Computed values

According to PBEsol, the (010) surface of MnAlSi [Pnma] (7.6 Å film) has an avg. NN distance r_NN of 2.453 Å, a vertical distance between the film's topmost and bottommost nuclei of 6.249 Å and a minimum distance between any two atoms of 2.428 Å.
According to EAM (force field), a (11-20)-oriented surface of Co5 Fe1 Pd1 [R3m] (6.3 Å film) has an E_surf of 2.03 J/m2.
At the r2SCAN level, Cs1 Hg3 Rb1 S8 Sn2 [P1] (remark: doubtful) shows a harmonic average of the effective mass of holes over crystal directions of 1.362 m_0.
At the mTASK level, a (001)-oriented surface of F3 Pb1 [Fm-3m] (18.0 Å film) shows an electron affinity χ of 5.06 eV.
According to PBEsol, Nb substituting for Zr in Zr2PdAl3 [R-3m] (1 in 8) has a mean density of states in a window of roughly ±0.4 eV centred on E_F of 0.849 states/eV per atom.
At the r2SCAN level, a (100)-oriented surface of Cs1 H5 K4 [C2/m] (11.7 Å film) shows an ionization potential (IP) of 3.91 eV.
According to r2SCAN, neutral vanadium on the ruthenium site (site 1 of 2) in Ru6 V1 W1 [P-6m2] (24-atom cell, from the pure elements) has a defect formation enthalpy ΔH_f of -0.35 eV.
At the HSE06 level, a (11-20)-oriented surface of Bi1 Br6 Cs1 Ge1 [P312] (7.3 Å film) shows a calculated minimum direct band gap of 3.564 eV.
According to optPBE-vdW, a neutral native titanium interstitial (Ti_i) in As1 C2 P1 Ti4 [P-6m2] (32-atom cell, from the pure elements) (remark: doubtful: it includes the strain energy of another functional's geometry) has a defect formation enthalpy ΔH_f of 4.00 eV.
According to MACE-MPA-0 (machine-learned potential), neutral titanium on the nickel site (Ti_Ni) in C1 Ni1 Ti1 [P-62m] (27-atom cell, from the pure elements) has a defect formation enthalpy ΔH_f of 0.01 eV.
At the PBEsol level, arsenic at the sulfur position (As_S) in Co1 Na2 S2 [Ibam] (1 in 12) shows an energy of substitution of 1.24 eV.
According to r2SCAN, a neutral vacancy on the germanium sublattice (V_Ge) (9-fold site) in Ge3 Ti5 [Fmmm] (32-atom cell) has a mean outward NN displacement Δr around the defect of -0.002 Å and a largest host-atom relaxation distance of 0.116 Å.
According to r2SCAN, P substituting for Te in SrAgTeF [P4/nmm] (1 in 8) has a cell parameter a of 4.309 Å, a lattice parameter c of 9.617 Å, a mean distance between the dopant and its 4 nearest neighbours of 2.590 Å and a relative change in mean atomic volume of -1.833 %.
According to r2SCAN, a neutral Ge vacancy (site 2 of 3) in Sr2Rh3PdGe4 [P-4m2] (30-atom cell, from the pure elements) has a defect formation enthalpy ΔH_f of 1.52 eV.
At the r2SCAN level, cadmium at the indium position (Cd_In) (next to 4 As) in As5 Ga5 In2 P2 [P1] (1 in 4) (remark: doubtful) shows an energy of substitution of 0.85 eV.
According to r2SCAN, the (010) surface of Ti3Pt2NiGe3 [Imm2] (12.3 Å film) has an E_surf of 2.08 J/m2.